Mn_W+V_Se defect complex in free-standing 2H-WSe2 single layer was studied in HSE (remark: not checked against measurements), where its Eb for neutral defects (positive = bound) equals 1.04 eV.
a vacancy of Mo beside an adatom of H in free-standing monolayer 2H-MoTe2 was studied in HSE (remark: the same atoms are lower as another defect; not checked against measurements), where its Eb for neutral defects (positive = bound) equals 1.58 eV.
Within rev-vdW-DF2, Fe_W–H_ad complex in free-standing monolayer 2H-WS2 (remark: not checked against measurements) is found to have an Eb for neutral defects (positive = bound) of 1.92 eV.